DFT results

According to PBEsol on r2SCAN geometries, a recoiling Si atom in Si3N4 (β-Si3N4 structure, bonded to 4 N, 182-atom cell at 0 K, kicked along [-0.23 -0.31 0.54 1], 41° from pointing at a bonded neighbour, on a line that passes 0.8 Å from the N atom 3.8 Å ahead, one trajectory after a recoil of 56.3 eV) (remark: not checked against measurements) has a trajectory's peak potential energy above that of the defect-free crystal of 38.95 eV.
According to r2SCAN molecular dynamics, the Si knock-on in Si in Fd-3m (144-atom simulation box at 0 K, one trajectory at recoil energy 20.6 eV, 4 bonded Si neighbours, knock-on along [0.78 0.26 1] at 25° to the direction towards one of them, Si atom 3.7 Å forward along the recoil axis and 0.9 Å off it) has an excess potential energy over the defect-free crystal at t = 3.82 fs of 1.74 eV, an excess potential energy over the defect-free crystal at t = 4.81 fs of 2.85 eV, an excess potential energy over the defect-free crystal at t = 8.03 fs of 7.47 eV, an excess potential energy over the defect-free crystal at t = 12.1 fs of 7.99 eV, an excess potential energy over the defect-free crystal at t = 16.85 fs of 5.21 eV and an excess potential energy over the defect-free crystal at t = 24.37 fs of 6.99 eV.